Computed values

* Ba2LaNbO6 [#12], uniaxial strain ε = +2% along [010]: DFT (PBEsol) calculated band gap 3.10 eV
* In2Al [#123]: SCAN density of states within about 0.2 eV of the Fermi level 0.432 states/eV per atom
* Pb4GeSn3 [Cmm2], +1.2% uniaxial strain along [001]: mBEEF calculated band gap 0.00 eV
* AgCuAl2Se4 [#82]: vdW-DF2 elastic constant C13 39.92 GPa, elastic constant C33 63.79 GPa, elastic constant C44 27.37 GPa, Poisson's ratio (Hill average) 0.315, longitudinal speed of sound in a polycrystal 4.134 km/s, transverse speed of sound in a polycrystal 2.147 km/s
* Li2PtSn [#216]: optB88-vdW volume 16.4 Å³ per atom
* LuNi4In [#216]: AM05 density of states within about 0.2 eV of the Fermi level 0.763 states/eV per atom
* Hf3ZrSe8 [#10]: DFT (r2SCAN) (remark: without LO-TO splitting) highest zone-center phonon frequency 261 cm⁻¹
* Au4ZrS4 [I-42m]: DFT (PBEsol) lowest optical phonon at the zone centre (negative if imaginary) 12.33 cm⁻¹